{"compound": "Mg3ZnO4", "space_group": "#160", "system": "substitutional N on the O site (N_O) (site 1 of 8), 4.17% N doping", "method": "HSE06 hybrid DFT", "computed largest energy gap near the Fermi level [eV]": 2.504, "computed gap between the highest occupied and lowest unoccupied levels [eV]": 0.836, "total magnetic moment per cell [Bohr magnetons]": 1, "maximum site-projected spin moment [Bohr magnetons]": 0.453}
{"compound": "In2Al5Sb7", "space_group": "Imm2", "system": "neutral Al-on-In antisite, 28-atom cell", "method": "HSE06 hybrid DFT", "computed largest energy gap near the Fermi level [eV]": 1.627, "computed gap between the highest occupied and lowest unoccupied levels [eV]": 1.627}
{"compound": "Cd4Zn2STe5", "space_group": "#1", "system": "substitutional Al on the Zn site (Al_Zn) (site 1 of 2), 1 in every 6 substituted", "method": "HSE06 hybrid DFT", "computed largest energy gap near the Fermi level [eV]": 1.335, "computed gap between the highest occupied and lowest unoccupied levels [eV]": 0.000}
{"compound": "chalcopyrite copper indium selenide", "system": "substitutional Sb on the In site (Sb_In), 1 in every 8 substituted", "method": "HSE06 hybrid DFT", "computed largest energy gap near the Fermi level [eV]": 0.445, "computed gap between the highest occupied and lowest unoccupied levels [eV]": 0.445, "expt.": "undoped CuInSe2 (chalcopyrite, I-42d): band gap 1.02 eV (approximate)"}
{"compound": "Fr2RbLuF6", "space_group": "#225", "method": "r2SCAN meta-GGA", "computed largest energy gap near the Fermi level [eV]": 5.661, "computed gap between the highest occupied and lowest unoccupied levels [eV]": 5.661}
{"compound": "cubic perovskite strontium metasilicate", "system": "substitutional Mo on the Si site (Mo_Si), 1 in every 8 substituted", "method": "HSE06 hybrid DFT", "remark": "doubtful", "computed largest energy gap near the Fermi level [eV]": 1.647}
{"compound": "ZrSnS4", "space_group": "#12", "system": "neutral native Sn interstitial (Sn_i), 36 atoms/cell", "method": "HSE06+D3(BJ)", "computed largest energy gap near the Fermi level [eV]": 0.347, "computed gap between the highest occupied and lowest unoccupied levels [eV]": 0.000}
{"compound": "Ba3Sr4O7", "space_group": "#71", "system": "substitutional S on the O site (S_O) (site 4 of 4), 1 in every 14 substituted", "method": "r2SCAN-L", "computed largest energy gap near the Fermi level [eV]": 2.659, "computed gap between the highest occupied and lowest unoccupied levels [eV]": 2.659}
{"compound": "SrPtTeO6", "space_group": "#149", "system": "neutral native Sr interstitial (Sr_i), 27 atoms/cell", "method": "HSE06 hybrid DFT", "computed largest energy gap near the Fermi level [eV]": 2.645, "computed gap between the highest occupied and lowest unoccupied levels [eV]": 2.645}
{"compound": "LN-type zinc metatitanate", "system": "substitutional Re on the Ti site (Re_Ti), 1 in every 8 substituted", "method": "HSEsol", "remark": "doubtful", "computed largest energy gap near the Fermi level [eV]": 2.347, "expt.": "undoped ZnTiO3 (R-3): band gap 3.06 eV"}
{"compound": "Li2TaNbO6", "space_group": "#99", "method": "optB88-vdW", "computed largest energy gap near the Fermi level [eV]": 2.069, "computed gap between the highest occupied and lowest unoccupied levels [eV]": 2.069}
{"compound": "CdZn2STe2", "space_group": "#119", "method": "M08-HX", "computed largest energy gap near the Fermi level [eV]": 4.105, "computed gap between the highest occupied and lowest unoccupied levels [eV]": 4.105}
{"compound": "CaGe2O5", "space_group": "P-1", "system": "Se substituting for O (site 3 of 5), 5% Se", "method": "r2SCAN+SOC", "computed largest energy gap near the Fermi level [eV]": 2.802, "computed gap between the highest occupied and lowest unoccupied levels [eV]": 2.802}
{"compound": "CsRbAg2HfSe4", "space_group": "#3", "system": "substitutional Ta on the Hf site (Ta_Hf), 1 in every 4 substituted", "method": "HSE06 hybrid DFT", "computed largest energy gap near the Fermi level [eV]": 1.841, "computed gap between the highest occupied and lowest unoccupied levels [eV]": 0.590, "total magnetic moment per cell [Bohr magnetons]": 1, "maximum site-projected spin moment [Bohr magnetons]": 0.565}
{"compound": "Sr2PbSnO6", "space_group": "#14", "system": "neutral missing O atom (v_O) (site 1 of 3), 40 atoms/cell", "method": "HSE06 hybrid DFT", "computed largest energy gap near the Fermi level [eV]": 1.804, "computed gap between the highest occupied and lowest unoccupied levels [eV]": 1.804}
{"compound": "K3NbSe2Te2", "space_group": "Fmm2", "system": "Bi substituting for Te, 1 in 8", "method": "DFT (PBEsol)", "remark": "doubtful", "computed largest energy gap near the Fermi level [eV]": 0.719}